a-InGaZnO4 at a low density of 4.75 g/cm³, Zn atom (with a share of the trapped electrons; neighbours O at 1.87 and 1.95 Å; nearest metal Ga at 2.51 Å; 1.34 Å from the defect) at an O vacancy (charge 0; the missing O was bonded to 2 Ga and 1 Zn; nearest metals Zn at 1.3 Å, Ga at 1.6 Å, Ga at 1.7 Å, Ga at 3.5 Å and In at 3.8 Å) | r²SCAN (remark: a learned potential made the glass) | defect-induced increase in the s-electron population of the atom's sphere: 0.06